crystal, case, functional, remark, result
gas-phase ion-pair formation e⁻ + Rh(Me-amd)(cod) → Rh(Me-amd)⁻ + cod⁺ + e⁻, "Me-amd: N,N'-dimethylacetamidinato, cod: 1,5-cyclooctadiene", B2GP-PLYP-D3(BJ)//ωB97X-D3(BJ), not checked against measurements; a ground state's spin is unsure, 0 K thermochemical threshold energy 12.43 eV
"MFM capacitor at 0 V (ferroelectric: tetragonal P4mm KNbO₃ (001), both electrodes: Rh (001))", "17 cation planes thick, ending in NbO2, fcc Rh strained to fit the film, abrupt single-domain model", TASK on r²SCAN+rVV10 geometries, "the same calculation in r2SCAN+rVV10 missed its lab check; sensitive to the k-mesh; carriers spilled into the film in r2SCAN+rVV10, so barriers and fields reflect a pinned band edge, not the interface; includes any change in the interface's bonding", switching-induced shift of the electron injection barrier (P away from minus toward the electrode) 0.79 eV
amorphous Ga-Zn oxide (Ga:Zn = 1:2), "Zn atom (bonded to 4 O; 2.83 Å from the defect) at interstitial H (charge +1; as a hydroxyl; nearest metals Ga at 2.4 Å, Zn at 2.5 Å, Zn at 2.5 Å, Zn at 2.6 Å and Zn at 2.8 Å)", r2SCAN, "not checked against measurements; a learned potential made the glass; includes a lasting rearrangement of the glass; without the cell's charged background, about 0.2 eV higher per unit of positive charge; with the core hole its sign may differ", "Zn 1s binding energy shift without final-state effects, relative to the Zn average in the defect-free film 0.24 eV; Zn 1s binding energy shift in the initial-state approximation, relative to the same atom without the defect 0.19 eV"
the reaction Ru(EtCp)* + H* → Ru* + EtCpH* on Ru(10-11), EtCpH: 1-ethylcyclopentadiene, harmonic transition-state theory on RPBE//rev-vdW-DF2, "the saddle is only one stage's, and another may be higher; DFT didn't follow the whole path", "200 °C forward rate constant per site at unit coverages, log10(k/s⁻¹) -18.6; 300 °C forward rate constant per site at unit coverages, log10(k/s⁻¹) -13.3; 400 °C forward rate constant per site at unit coverages, log10(k/s⁻¹) -9.6; log10 of the reverse rate constant in s⁻¹ at 300 °C, per site at unit coverages -1.6"
non-crystalline In–Ga–Zn oxide with [In]:[Ga]:[Zn] = 2:1:1, "In atom (bonded to 4 O; to 5 O without the defect; 2.61 Å from the defect) at interstitial H (charge +1; as a hydroxyl; nearest metals Zn at 2.5 Å, In at 2.5 Å, In at 2.6 Å, Ga at 2.7 Å and In at 3.1 Å)", LAK on r²SCAN geometries, "such values missed their lab check, which had only other elements; a learned potential made the glass", ¹¹⁵In NQCC (C_Q) 230 MHz
porous OSG low-k dielectric (SiCOH) with Si:CH3 = 3:2 (represented by Si₂₇C₁₈O₄₅H₅₄), "reaction Si-O + H2O → Si-OH + H-O of one molecule with one Si-O bond, one scissile bond of 1.61 Å selected for a low-lying transition state, with 4 O around the target Si and 2 Si around the leaving O, whose other bond is at 133° to it", PBE0-D3(BJ) on r²SCAN+rVV10 geometries, not checked against measurements; the glass is a bond-switching model, encounter complex energy relative to the infinitely separated molecule and glass -0.38 eV
amorphous SiO2 with 4.1 OH per nm², "reaction O-H* + Ru(PhEt)(Et-chd) → O-Ru(PhEt)(Et-chd·H)* (Ru(PhEt)(Et-chd) = (1-ethyl-1,4-cyclohexadiene)(ethylbenzene)ruthenium), 1.45 nm² cell, gas at 10 Pa", transition-state theory on rev-vdW-DF2//r²SCAN+rVV10, "this method missed its lab check on sticking probabilities; a higher saddle may lie on the way; a lower path may exist; an approximate top, which may be no true saddle; one patch of a glass that a learned potential made; the adsorbed and transition states count from slightly different forms of the surface; the slab has a lower form", "Arrhenius activation energy referenced to the adsorbed state at 250 °C 0.50 eV; decadic logarithm of the rate coefficient in s⁻¹ for reaction out of the adsorbed state at 250 °C 7.8; lg(rf / s⁻¹) per site, reverse reaction excluded, T = 250 °C 2.7"
the aqueous cleavage of the B-F bond of [BF3-F]⁻ by acid hydrolysis with H3O⁺, "3 further explicit waters, etchant at 1 mol/L, direct path with no adduct", DLPNO-CCSD(T)/CBS//B3LYP-D4 plus ωB97M-V/SMD solvation, this method missed its lab check, activation free energy at 25 °C (largest rise from the reactants or any earlier minimum) 117.6 kJ mol⁻¹; log10 of the pseudo-first-order Eyring rate constant per bond in s⁻¹ at 25 °C and 1 mol/L etchant -7.8